Calculated properties

ZrCu3S4 in I-42m / PBEsol / volume 18.8 Å³/atom
Cd$_3$Hg$_3$Se$_2$Te$_4$ in Cm, no. 8, [010] axis strained uniaxially by +1.2% / PET-MAD-S 1.6 (machine-learned potential) / volume 33.4 Å³/atom
Ba$_2$SrSb$_2$ in P$\bar{3}$m1, no. 164 / LDA / volume 39.8 Å³/atom
MoVS$_3$Se in P3m1, no. 156 / LDA (remark: doubtful) / volume 16.8 Å³/atom
Pb$_5$ZnS$_6$ in P$\bar{3}$m1, no. 164 / SevenNet-l3i5 (machine-learned potential) / volume 25.2 Å³/atom
ZrNb2Al in P4/mmm / MS0 / volume 18.5 Å³/atom
ScGa$_4$N$_5$ in I4/m, no. 87 / r²SCAN / volume 9.8 Å³/atom
PtCoO$_2$ delafossite / HISS / volume 10.1 Å³/atom
In$_2$Al$_2$NP$_3$ in Pmm2, no. 25 / PBEsol / volume 19.8 Å³/atom
BiSbP$_2$S$_2$ in P1, no. 1 / PET-MAD-S 1.6+D3(BJ) (machine-learned potential) / volume 27.0 Å³/atom
Si2Ge3C in Imm2, at 10 GPa / LAK / volume 17.1 Å³/atom
ZnCrO$_4$ in P2/c, no. 13 / PBEsol / volume 9.9 Å³/atom
CdAsP in I2$_1$2$_1$2$_1$, no. 24 / r2SCAN+rVV10 / volume 23.4 Å³/atom
In$_5$N$_2$PAs$_2$ in R3m, no. 160, +2.4% equibiaxial strain in (0001) / PBEsol / volume 22.8 Å³/atom
NaLa$_2$TaO$_6$ in P2$_1$/c, no. 14 / rev-vdW-DF2 / volume 13.9 Å³/atom
IrCuAl2 in Cmme / PBEsol / volume 13.2 Å³/atom
Cd$_2$BiSbO$_6$ in R$\bar{3}$, no. 148 / SevenNet-0 (machine-learned potential) / volume 14.3 Å³/atom
K3Ag3P2 in R-3m / MACE-MPA-0 (machine-learned potential) / volume 27.3 Å³/atom
Hf$_3$TaSe$_6$Te$_2$ in P2/m, no. 10 / r2SCAN+D3(BJ) / volume 25.8 Å³/atom
Nb$_5$Mo$_3$ in Pmm2, no. 25 / PET-OMat-S (machine-learned potential) / volume 17.3 Å³/atom
Ni$_2$AuZn$_3$ in P4/mmm, no. 123 / HISS / volume 13.1 Å³/atom
Mg2PH in R-3m / PBEsol / volume 20.3 Å³/atom
Sr$_2$AsCl in R$\bar{3}$m, no. 166, +2% equibiaxial strain in (0001) / PBEsol / volume 30.7 Å³/atom
K$_3$F$_2$Br in Immm, no. 71, [100] axis strained uniaxially by +3% / PBEsol / volume 25.2 Å³/atom